DFT results

According to PET-OMat-S (machine-learned potential), half-Heusler TiPtGe [F-43m, #216] (+2.4% biaxial strain in the (110) plane, other dimensions held) has an energy relative to the unstrained structure of 20.51 meV atom⁻¹ and a mean in-plane normal stress in the tension-positive convention of 7.157 GPa.
According to r2SCAN+D3(BJ), GeBi6Te10 [R-3m] (-2.4% biaxial strain in the (0001) plane) has an energy relative to the unstrained structure of 9.103 meV atom⁻¹ and a mean in-plane normal stress in the tension-positive convention of -1.821 GPa.
At the SevenNet-l3i5 (machine-learned potential) level, tetragonal RuCoSi [P4/nmm, #129] (+3% biaxial strain in the (001) plane, other dimensions held) shows an energy relative to the unstrained structure of 23.51 meV atom⁻¹ and a mean in-plane normal stress in the tension-positive convention of 10.48 GPa.
At the DFT-r2SCAN level, Zr2Ti4GeAs2 [Amm2] (+3% biaxial strain in the (001) plane, other dimensions held) shows an energy relative to the unstrained structure of 27.54 meV atom⁻¹ and a mean in-plane normal stress in the tension-positive convention of 7.882 GPa.
According to WC, monoclinic CuHg2AlSe4 [Cm, #8] (+1% uniaxial strain along [001]) has an energy relative to the unstrained structure of 0.288 meV atom⁻¹ and a uniaxial stress (tension positive) of 0.403 GPa.
At the DFT-PBEsol level, an isolated sheet of As2Se3 (+2.4% biaxial strain in its plane) shows an energy relative to the unstrained structure of 5.742 meV atom⁻¹ and a mean in-plane stress (σxx + σyy)/2 (negative in compression) of 1.196 N/m.
According to DFT-PBEsol, monoclinic Sn6S2PoTe3 [C2/m, #12] (+2.25% uniaxial strain along [010]) has an energy relative to the unstrained structure of 1.784 meV atom⁻¹ and a uniaxial stress (tension positive) of 0.860 GPa.
At the DFT-r2SCAN level, cubic HfOS [P213, #198] (-3% uniaxial strain along [001]) shows an energy relative to the unstrained structure of 7.364 meV atom⁻¹ and a uniaxial stress (tension positive) of -5.043 GPa.